Simulation summary

With r2SCAN+rVV10, we obtain for calcium lanthanum sulfide (CaLa<sub>2</sub>S<sub>4</sub>) (I-42d) a lattice contribution to the thermal conductivity at room temperature, maximized over direction (Boltzmann equation, r2SCAN functional) of 2.10 W/mK.